DFT results

| Crystal | Space group | System | Theory | Remark | Result | experiment |
|---|---|---|---|---|---|---|
| MoSeTe | P$\bar{6}$m2 | +2.25% biaxial strain in the (0001) plane, other dimensions held | r2SCAN | - | hole mass (harmonic mean over directions) 0.861 m_e | - |
| ordered Si$_{0.5}$Ge$_{2.5}$N$_{4}$ | Pm | +2.4% uniaxial strain along [010], other dimensions held | PBE | doubtful | hole mass (harmonic mean over directions) 1.351 m_e; energy relative to the unstrained cell 8.382 meV/atom | - |
| CdCl$_{2}$ | R$\bar{3}$m | +3% biaxial strain in the (0001) plane | PBE+D3(BJ) | doubtful | hole mass (harmonic mean over directions) 1.411 m_e | - |
| arsenolite (As$_{2}$O$_{3}$) | Fd$\bar{3}$m | - | rev-vdW-DF2 | doubtful | hole mass (harmonic mean over directions) 4.123 m_e | - |
| SnCl$_{4}$ | P2/c | - | PBE+D3(BJ) | doubtful | hole mass (harmonic mean over directions) 2.012 m_e | - |
| K$_{2}$PdC$_{2}$ | P$\bar{3}$m1 | -2.25% biaxial strain in the (10-10) plane | PBE | doubtful | hole mass (harmonic mean over directions) 0.674 m_e | - |
| TiO$_{2}$ | P3$_{1}$21 | -0.5% uniaxial strain along [0001] | GFN1-xTB (tight binding) | doubtful | hole mass (harmonic mean over directions) 2.610 m_e | unstrained TiO2 (anatase, I41/amd): hole mass = 0.8 m_e |
| LuTaO$_{4}$ | I4$_{1}$md | - | r2SCAN | - | hole mass (harmonic mean over directions) 3.137 m_e | - |
| InGaAl4P6 | C222, no. 21 | uniaxially strained by +1.5% along [010], zero transverse strain | GLLB-SC | - | hole mass (harmonic mean over directions) 0.337 m_e | - |
| alpha-quartz SiO$_{2}$ | - | at 8 GPa | PBEsol | doubtful | hole mass (harmonic mean over directions) 4.362 m_e | - |
| LaLuAl2O6 | P4/mmm | - | r2SCAN | doubtful | hole mass (harmonic mean over directions) 0.871 m_e | - |
| BiNbO$_{4}$ | Cmmm | - | vdW-DF-cx | - | hole mass (harmonic mean over directions) 0.377 m_e | - |
| CdSnO$_{3}$ | C2/m | -1% biaxial strain in the (010) plane | PBEsol | doubtful | hole mass (harmonic mean over directions) 2.550 m_e | - |
| Rb$_{2}$SnF$_{6}$ | P$\bar{3}$ | +3.6% shear strain between [0001] and [1-100] | LDA | doubtful | hole mass (harmonic mean over directions) 5.944 m_e | - |
| wurtzite MgTe | - | +1.5% biaxial strain in the (0001) plane, other dimensions held | rSCAN | - | hole mass (harmonic mean over directions) 0.504 m_e | - |
| ordered ZnSe$_{0.5}$Te$_{0.5}$ | P3m1 | - | PBEsol | - | hole mass (harmonic mean over directions) 0.226 m_e | - |